{"compound": "4H-carborundum", "system": "H_i–Si_C complex, cubic-like C lattice site (k), N↑ − N↓ = 1 at charge 0 and 0 at charge -1 (moments in μB), local-minimum but not lowest-energy structure at charge 0", "method": "HISS", "remark": "one charge is never the lowest (negative U); such values missed their lab check", "luminescence band width at 0 K for capture of an electron by the defect with charge 0 [eV]": 0.42, "full width at half maximum of the emission band at 0 K for hole capture at charge -1 [eV]": 0.37}
{"compound": "diamond cubic elemental silicon", "system": "Fe_i–C_Si complex, μ_tot(q = +1) = 3 μB, μ_tot(q = 0) = 2 μB, q = 0 in a metastable atomic configuration", "method": "HISS", "remark": "the pair isn't bound at some charges; such values missed their lab check", "full width at half maximum of the emission band at 0 K for hole capture at charge 0 [eV]": 0.10}
{"compound": "wurtzite aluminium nitride", "space_group": "P63mc, No. 186", "system": "v_N–Ge_Al complex, μ_tot(q = 0) = 0 μB, μ_tot(q = -1) = 1 μB, q = 0 in a metastable atomic configuration", "method": "r2SCAN", "remark": "one charge is never the lowest (negative U); such values missed their lab check", "full width at half maximum of the emission band at 0 K for hole capture at charge -1 [eV]": 0.52}
{"compound": "α-gallium mononitride", "system": "v_N–As_N complex, total spin moment of 1 μB in the 0 charge state and 0 μB in the -1 charge state", "method": "HISS", "remark": "such values missed their lab check", "full width at half maximum of the emission band at 0 K for hole capture at charge -1 [eV]": 0.40}
{"compound": "m-hafnium(IV) oxide", "system": "v_O–Sc_Hf complex, O site, CN = 4 (Hf), d_avg = 2.20 Å, M = 1 μB (q = 0), 0 μB (q = -1), metastable at q = 0", "method": "HISS", "remark": "such values missed their lab check", "luminescence band width at 0 K for capture of an electron by the defect with charge 0 [eV]": 0.49}
{"compound": "ordered Hf0.5Zr0.5O2", "space_group": "Pc, No. 7", "system": "Rh_Hf center, total spin moment of 1 μB in the 0 charge state and 0 μB in the -1 charge state", "method": "DD-r2SCAN", "remark": "such values missed their lab check", "luminescence band width at 0 K for capture of an electron by the defect with charge 0 [eV]": 0.54}
{"compound": "sinoite (disilicon dinitride oxide)", "system": "P_Si center, μ_tot(q = -2) = 1 μB, μ_tot(q = -3) = 0 μB, q = -2 in a metastable atomic configuration", "method": "r2SCAN", "remark": "it has rearranged away from the named sites; one charge is never the lowest (negative U); such values missed their lab check", "full width at half maximum of the emission band at 0 K for hole capture at charge -3 [eV]": 0.57}
{"compound": "monoclinic gallium sesquioxide", "system": "H_i–C_O complex, O site, CN = 3 (Ga), d_avg = 1.91 Å, M = 0 μB (q = +3), 1 μB (q = +2), metastable at q = +3", "method": "HISS", "remark": "it has rearranged away from the named sites; one charge is never the lowest (negative U); the host also self-traps holes; such values missed their lab check", "full width at half maximum of the emission band at 0 K for hole capture at charge +2 [eV]": 0.60}
{"compound": "alpha-aluminum(III) oxide", "space_group": "R-3c, No. 167", "system": "Te_O center, total spin moment of 0 μB in the +6 charge state and 1 μB in the +5 charge state", "method": "HISS", "remark": "it has rearranged away from the named sites; the same atoms are lower as another defect; an unsure charge correction; such values missed their lab check", "luminescence band width at 0 K for capture of an electron by the defect with charge +6 [eV]": 0.73}
{"compound": "α-quartz silicon(IV) oxide", "space_group": "P3221, No. 154", "system": "v_O–C_Si complex, μ_tot(q = 0) = 0 μB, μ_tot(q = -1) = 1 μB, q = 0 in a metastable atomic configuration", "method": "HSE06", "remark": "it has rearranged away from the named sites; such values missed their lab check", "luminescence band width at 0 K for capture of an electron by the defect with charge 0 [eV]": 0.67, "full width at half maximum of the emission band at 0 K for hole capture at charge -1 [eV]": 0.68}
{"compound": "zinc-blende gallium monoarsenide", "system": "Zr_Ga center, total spin moment of 0 μB in the +1 charge state and 1 μB in the 0 charge state", "method": "HSE06", "remark": "such values missed their lab check", "luminescence band width at 0 K for capture of an electron by the defect with charge +1 [eV]": 0.10, "full width at half maximum of the emission band at 0 K for hole capture at charge 0 [eV]": 0.10}
{"compound": "bixbyite In2O3", "space_group": "Ia-3", "system": "As on O's site, net spin 1 μB at charge +2 and 0 μB at charge +1", "method": "HSE06", "remark": "it has rearranged away from the named sites; one charge is never the lowest (negative U); the host also self-traps holes; such values missed their lab check", "full width at half maximum of the emission band at 0 K for hole capture at charge +1 [eV]": 0.39}